* LaY₅Sb₆ (C2/m), +4.5% shear, axes [100] and [010]: HSE06 calculated E_gap 0.00 eV
* RhMgIn3 (Pm-3m): r2SCAN formation energy per atom -0.07 eV per atom